Task: estimate the r2SCAN ΔSCF on r2SCAN+rVV10 geometries result for a Si atom (in F3Si; bonded to 3 F, and to O of the surface) of reacted SiF4 (split into F3Si (on Hf and O) and F (on Hf)) on bare monoclinic-phase HfO2 (001) substrate (surface coverage 0.95 nm⁻²) (remark: its lab check passed, but had no case like this; the surface is metastable, as it has a lower form; other products may be lower).
Answer: Si 2p3/2 BE (vs. E_vac of the adsorbate-free surface, one-point calibration to experiment) 110.35 eV